Calculated properties

Calculations on Nb$_3$VIr$_4$ [P2/m] with r2SCAN yield a shortest V–Ir distance of 2.69 Å and a shortest Nb–Ir distance of 2.74 Å.

Calculations on Co$_{12}$Zn$_2$P$_7$ [P$\bar{6}$] with r2SCAN yield a shortest Co–P distance of 2.11 Å and a shortest Co–Zn distance of 2.72 Å.

With r2SCAN, we obtain for Mg$_3$RhAg [Cmcm] a shortest Mg–Rh distance of 2.69 Å and a shortest Mg–Ag distance of 2.74 Å.

With r2SCAN, we obtain for Co$_9$Ge$_4$B$_2$ [I$\bar{4}$2m] a shortest Co–B distance of 2.12 Å and a shortest Co–Ge distance of 2.28 Å.

Calculations on Mg$_6$Ni$_2$Sn [Immm] with r2SCAN yield a nearest-neighbour Ni–Ni distance of 2.29 Å, a shortest Mg–Ni distance of 2.55 Å, a shortest Ni–Sn distance of 2.74 Å and a shortest Mg–Sn distance of 2.92 Å.

Calculations on AgPd2Te3 [P-3m1] with r2SCAN yield a shortest Pd–Te distance of 2.61 Å and a shortest Ag–Pd distance of 2.88 Å.

Calculations on Tl$_2$HgNpBr$_8$ [P2/m] with r2SCAN+rVV10 yield a shortest Hg–Br distance of 2.47 Å, a shortest Np–Br distance of 2.77 Å and a shortest Tl–Br distance of 3.19 Å.

With r2SCAN+U, we obtain for MgV$_2$O$_4$ [P$\bar{1}$] a shortest V–O distance of 1.94 Å and a shortest Mg–O distance of 2.04 Å.